{"formula": "Al2Zn9Ca3", "sg": "Immm", "xc": "r²SCAN", "free-carrier plasma energy without interband screening [eV]": 4.72, "smallest principal value of unscreened ħω_p [eV]": 4.16, "lowest plasmon energy [eV]": 12.13, "plasmonic figure of merit −ε′/ε″ at 633 nm": 0.63, "percentage of solar radiation absorbed by an opaque slab [%]": 30, "visible light transmission (VLT) through a 10 nm film [%]": 21}
{"formula": "ordered AgGa0.25Al1.75", "sg": "P-3m1", "xc": "r²SCAN", "free-carrier plasma energy without interband screening [eV]": 6.83, "smallest principal value of unscreened ħω_p [eV]": 5.03, "lowest plasmon energy [eV]": 12.91, "plasmonic figure of merit −ε′/ε″ at 633 nm": 1.2, "percentage of solar radiation absorbed by an opaque slab [%]": 18, "visible light transmission (VLT) through a 10 nm film [%]": 14}
{"formula": "Al4RhLa", "sg": "Cmcm", "xc": "r²SCAN", "free-carrier plasma energy without interband screening [eV]": 4.28, "smallest principal value of unscreened ħω_p [eV]": 2.71, "lowest plasmon energy [eV]": 14.81, "plasmonic figure of merit −ε′/ε″ at 633 nm": 0.21, "percentage of solar radiation absorbed by an opaque slab [%]": 38, "visible light transmission (VLT) through a 10 nm film [%]": 23}
{"formula": "Y5SiS4", "sg": "I4/m", "xc": "r²SCAN", "free-carrier plasma energy without interband screening [eV]": 4.96, "smallest principal value of unscreened ħω_p [eV]": 4.74, "lowest plasmon energy [eV]": 1.77, "extent of the optically clear region above the plasmon energy [eV]": 0.00, "percentage of solar radiation absorbed by an opaque slab [%]": 47, "visible light transmission (VLT) through a 10 nm film [%]": 62}